Computed values

With one-shot HSE06 on r2SCAN+rVV10 orbitals and geometries, we obtain for an M-phase (P21/c) Hf$_{0.5}$Zr$_{0.5}$O$_{2}$ (010) film with 6 layers of metal ions and vacuum on both sides (alternating Hf/Zr layers, 1 substitution(s) of 2 F for one O per 27 Å² cell on each side) (remark: not checked against measurements; the k-mesh can miss a band edge) an ionization energy of the surface with the higher vacuum level of 9.10 eV, an ionisation energy I measured to the lower of the slab's two vacuum levels of 8.83 eV, a χ (face with higher E$_{vac}$) of 3.41 eV, an EA (lower-vacuum-level face) of 3.14 eV and a calculated band gap E$_{g}$ (counting any surface states) of 5.69 eV.

Calculations on free-standing α-Al$_{2}$O$_{3}$ in the corundum structure (R-3c, (01-12) slab, thickness = 8 cation layers) (indexed to lattice parameters 4.8, 4.8 and 13.0 Å, clean slab with relaxed in-plane lattice vectors, areas of the bulk-truncated slab) with r2SCAN+rVV10 (remark: the same calculation in HSE06 missed its lab check; the k-mesh can miss a band edge) yield an average bulk-referenced IP of the two surfaces of 7.28 eV.

Calculations on an isolated slab with 2 metal-atom layers built from bulk ferroelectric Pca21 HfO$_{2}$ in the (001) orientation (c as the polar axis, uptake of 2 H$_{2}$O per surface plus transfer of 1 H⁺ from the positive to the negative surface, cell area 26 Å²) with HSE06 on r2SCAN+rVV10 geometries (remark: this method missed its lab check; sensitive to the arrangement of H; the k-mesh can miss a band edge) yield an ionization energy from the bulk VBM at the positive polar surface of 6.77 eV and an IP (bulk VBM, P⁻ surface) of 6.89 eV.

With one-shot HSE06 on r2SCAN+rVV10 orbitals and geometries, we obtain for an M-phase (P21/c) ZrO$_{2}$ (-111) film with 3 layers of metal ions and vacuum on both sides (4 O replaced by 2 F apiece on each surface per 44 Å² cell) (remark: not checked against measurements; the k-mesh can miss a band edge) a VBM depth below the mean vacuum level of the two faces of 10.66 eV, an electron affinity averaged over both surfaces of 4.67 eV and a calculated band gap E$_{g}$ (counting any surface states) of 6.00 eV.

Calculations on a substrate-free TiO$_{2}$ film (tetragonal rutile, P42/mnm) with (100) orientation and 6 layers of cations (1 adsorbed H$_{2}$O per face in a 2×2 cell (54 Å²)) with r2SCAN+rVV10 (remark: the same calculation in HSE06 missed its lab check; sensitive to the arrangement of H; the k-mesh can miss a band edge) yield an average bulk-referenced IP of the two surfaces of 7.39 eV.

With r2SCAN+rVV10, we obtain for a free-standing (110) film of 4 cation layers cut from rutile (P42/mnm) SnO2 (2×1 cell, with 2 HCl taken up on each face per 43 Å² cell) (remark: the same calculation in HSE06 missed its lab check; sensitive to the arrangement of H; the k-mesh can miss a band edge) an average bulk-referenced IP of the two surfaces of 8.17 eV.

With r2SCAN+rVV10, we obtain for an M-phase (P21/c) HfO$_{2}$ (-111) film with 6 layers of metal ions and vacuum on both sides (bare, doped with 1 Y for Hf and 1 interstitial H per 44 Å² cell, dopants in the second cation layer) (remark: not checked against measurements; the k-mesh can miss a band edge) an ionisation energy I for the face near the dopant sites of 6.75 eV, an ionisation potential of the surface furthest from the dopants of 6.69 eV, an electron affinity E$_{ea}$ of the film face nearer the dopant atoms of 2.66 eV, a χ (surface far from the dopants) of 2.60 eV and a calculated band gap E$_{g}$ (counting any surface states) of 4.09 eV.

Calculations on the 2-cation-layer free-standing (0001) slab of hexagonal wurtzite ZnO (P63mc) ((2×2) surface cell, OH⁻ on the positive face and H⁺ on the negative face, 2 of each added per 36 Å²) with one-shot HSE06 on r2SCAN+rVV10 orbitals and geometries (remark: this method missed its lab check; sensitive to the arrangement of H; the k-mesh can miss a band edge) yield an ionization energy from the bulk VBM at the positive polar surface of 5.31 eV and an IP (bulk VBM, P⁻ surface) of 6.30 eV.